Calculated properties

A free-standing 1.26 nm diameter [110] nanowire of moly disilicide (I4/mmm, tetragonal) (42 atoms/cell, cell formula Mo₁₄Si₂₈) was studied in r2SCAN (remark: magnetic here, unlike the bulk, perhaps spuriously; functionals differ widely on its moments; its moments gain little, and may vanish with more k-points), where its Fermi-level DOS per atom equals 0.286 states/(eV atom).
Within RPBE//r2SCAN+rVV10, the etch step (*O)3SiH + HF(g) + H2O(g) → (*O)3SiF + H2(g) + H2O(g) (HF replacing H, with H2O as the proton's relay) on hydroxylated (101) face of α-cristobalite (SiO₂) bearing 4.9 Q³ silanols per nm² (cell area 1.63 nm²) (remark: not checked against measurements) is found to have a combined adsorption energy E_ads of both molecules in the pre-reaction complex (negative if favourable) of -0.80 eV, an energy of the separated products relative to the separated reactants of -1.23 eV, a final-state energy relative to the separated reactants (products still adsorbed) of -1.55 eV and a ΔE_des for removal of both gas-phase products of 0.33 eV.
the gas-phase DEA reaction NiOI + e⁻ → NiO + I⁻ was studied in CCSD(T)//ωB97X-D3(BJ) (remark: not checked against measurements), where its thermochemical onset at 0 K equals -0.87 eV.
N substituting for S in an isolated 2H-WS₂ monolayer biaxially stretched by 2% was studied in HSE06 (remark: not checked against measurements), where its formation energy in the neutral charge state with gas-phase N₂ and α-S as references equals 2.19 eV.